1. clean (110) surface of GaP, reaction N (adatom) + P (top layer) → N (top layer) + P (adatom) (incorporation of an adatom), 1.25 nm² cell: r2SCAN+rVV10 Bader charge of N as an adatom -1.58 e